First-principles data

* Cs2Rb2OCl2 (I4/mmm): r²SCAN+rVV10 Rb–O nearest-neighbor distance 2.68 Å, Cs–O nearest-neighbor distance 2.73 Å, Rb–Cl nearest-neighbor distance 3.49 Å
* C8H9BCuF6N4 (P4/nbm, No. 125): r²SCAN+rVV10 atomic volume 10.4 A^3/atom
* BeAgKF5 (C2/c, No. 15): r2SCAN ΔE_hull 27 meV/atom, energy of cohesion 4.07 eV/atom, density ρ 3.63 g/cc
* Lu3Ru2Ge3 (Cmcm): r2SCAN Lu-5d N(E_F) per eV per Lu atom 0.33, Lu-4f N(E_F) per eV per Lu atom 0.002, Ru-4d N(E_F) per eV per Ru atom 0.45, Ge-4s N(E_F) per eV per Ge atom 0.016, Ge-4p N(E_F) per eV per Ge atom 0.16